Formula, Space group, Functional, Result
Rb2TeF7, C2/c, r²SCAN, mean atomic volume 17.1 Å³ per atom
YMgPd, P-62m, "phonons alone in r2SCAN, at 300 K", "electron mean free path λ at room temperature (r2SCAN, with any SOC correction) 4.1 nm; intrinsic (phonon-limited) resistivity ρ_e-ph at room temperature (r²SCAN plus SOC correction, if any) 57.38 uOhm cm"